* monoclinic ZrO2 (P21/c), Si on Zr's site next to a vacancy of Zr, in the lowest form on its migration path: PBEsol (remark: a rival form or path lies close; not checked against measurements) lowest principal value of the elastic dipole (positive if it expands the crystal) (charge -4, Fermi level at the valence band top) 5.1 eV, middle principal value of the elastic dipole (positive if it expands the crystal) (charge -4, Fermi level at the valence band top) 8.3 eV, highest principal value of the elastic dipole (positive if it expands the crystal) (charge -4, Fermi level at the valence band top) 23.5 eV
* hcp Ru (P63/mmc), Zn on Ru's site next to a vacancy of Ru, in the lowest form on its migration path: RPBE (remark: a rival form or path lies close; the same calculation in PBEsol missed its lab check) lowest principal value of the elastic dipole (positive if it expands the crystal) -7.1 eV, middle principal value of the elastic dipole (positive if it expands the crystal) -7.0 eV, highest principal value of the elastic dipole (positive if it expands the crystal) -3.5 eV